Formula & Symmetry & Case & Method & Average volume per atom [A^3/atom] \\
\hline
Ga2BP3 & Cmc21 & -1.5% uniaxial strain along [010] & PBEsol & 16.6 \\
In2AlGaB2As6 & P1, no. 1 & - & r2SCAN & 21.0 \\
Ge2RuNbO6 & R3, no. 146 & - & rVV10 & 14.4 \\
CsBaN3O6 & R3 & - & r2SCAN-L & 18.5 \\
Ru2HfGe2 & I4/mmm, no. 139 & - & mBEEF & 16.0 \\
RuIr7 & Fm-3m & - & HSE06 & 13.9 \\
CsIrSe2 & P63/mmc & - & r2SCAN & 25.4 \\
Sc4LaBi3O12 & P1 & - & PBEsol & 13.4 \\